First-principles data

Crystal & Symmetry & System & Theory & Index of refraction n at a wavelength of 589 nm accounting for electron-hole attraction & experiment \\
\hline
In2Si2O7 & C2/m & +2% uniaxial strain along [001], other dimensions held & HSE06+BSE & 1.894 & - \\
cadmium orthosilicate & Fddd & - & HSE06+BSE & 2.006 & - \\
K2Al2SeS3 & P1 & - & HSE06+BSE & 2.046 & - \\
Ca3SrO4 & Cmmm & - & HSE06+BSE & 1.988 & - \\
rock-salt zinc monoxide & - & ε = +1% along [001], all other strain components zero & HSE06+BSE & 2.253 & unstrained ZnO (hexagonal, P63mc): refractive index = 2.02 (anisotropic) \\
c-boron nitride & - & +1.2% [111] uniaxial strain & HSE06+BSE & 2.243 & unstrained BN (cubic, F-43m): refractive index = 2.11 (at 500 nm, 298 K) \\
BaCdOS & P63mc & - & HSE06+BSE & 2.501 & - \\
tetragonal strontium hafnium oxide & I4/mcm & under biaxial strain of +1.5% in the (100) plane & HSE06+BSE & 2.137 & - \\